With r2SCAN+rVV10, we obtain for HgSn2Bi2 (C2/m) a nearest neighbours (Sn–Bi) of 3.07 Å and a nearest neighbours (Hg–Sn) of 3.09 Å.

With r2SCAN, we obtain for Rh5VTi2 (No. 55) a nearest neighbours (V–Rh) of 2.49 Å and a nearest neighbours (Ti–Rh) of 2.58 Å.

Calculations on Rh3Ca2Li (No. 166) with r2SCAN yield a nearest neighbours (Rh–Rh) of 2.66 Å, a nearest neighbours (Li–Rh) of 2.67 Å and a nearest neighbours (Ca–Rh) of 3.09 Å.

Calculations on Y6BiP2S3 (C2/m) with r2SCAN yield a nearest neighbours (Y–S) of 2.74 Å, a nearest neighbours (Y–P) of 2.78 Å and a nearest neighbours (Y–Bi) of 3.00 Å.